According to r2SCAN, the point defect Au(In) in indium gallium zinc oxide (space group R3m, rhombohedral) (ordered model, charge +2) has an Au self-force constant along the softest principal axis of 35.5 eV/Å², an Au self-force constant in the principal direction of intermediate stiffness of 45.2 eV/Å² and an on-site IFC of Au (stiffest axis) of 45.2 eV/Å².